Simulation summary

r2SCAN+U run on KTlNpCl6 (P-31c) finished: mean atoms-in-molecules (AIM) charge on K = 0.88 e, mean atoms-in-molecules (AIM) charge on Tl = 0.81 e, mean atoms-in-molecules (AIM) charge on Np = 2.36 e, mean atoms-in-molecules (AIM) charge on Cl = -0.68 e
r2SCAN meta-GGA run on Ca2 In1 Li1 O4 (P2/m) finished: mean atoms-in-molecules (AIM) charge on Li = 0.91 e, mean atoms-in-molecules (AIM) charge on Ca = 1.52 e, mean atoms-in-molecules (AIM) charge on In = 1.83 e, mean atoms-in-molecules (AIM) charge on O = -1.45 e
r2SCAN meta-GGA run on Be17 Hf2 (P63/mmc) finished: mean atoms-in-molecules (AIM) charge on Hf = 1.37 e
r2SCAN meta-GGA run on double perovskite strontium yttrium tantalate finished: mean atoms-in-molecules (AIM) charge on Sr = 1.62 e, mean atoms-in-molecules (AIM) charge on Y = 2.21 e, mean atoms-in-molecules (AIM) charge on Ta = 3.01 e, mean atoms-in-molecules (AIM) charge on O = -1.41 e
r2SCAN+rVV10 run on C14H12CoF2O6 (P21/c) finished: mean atoms-in-molecules (AIM) charge on Co = 1.47 e, mean atoms-in-molecules (AIM) charge on H = 0.27 e, mean atoms-in-molecules (AIM) charge on C = 0.31 e, mean atoms-in-molecules (AIM) charge on O = -1.26 e, mean atoms-in-molecules (AIM) charge on F = -0.70 e
r2SCAN meta-GGA run on Cu1 Si1 (Pnma) finished: mean atoms-in-molecules (AIM) charge on Cu = 0.01 e, mean atoms-in-molecules (AIM) charge on Si = -0.01 e
r2SCAN+rVV10 run on C12H14AgF6N6Sb (C2/c) finished: mean atoms-in-molecules (AIM) charge on Ag = 0.61 e, mean atoms-in-molecules (AIM) charge on Sb = 3.39 e, mean atoms-in-molecules (AIM) charge on C = 0.57 e, mean atoms-in-molecules (AIM) charge on N = -1.27 e, mean atoms-in-molecules (AIM) charge on H = 0.08 e, mean atoms-in-molecules (AIM) charge on F = -0.73 e
r2SCAN meta-GGA run on PbTiO3 (Imma) finished: mean atoms-in-molecules (AIM) charge on Pb = 1.45 e, mean atoms-in-molecules (AIM) charge on Ti = 2.35 e, mean atoms-in-molecules (AIM) charge on O = -1.26 e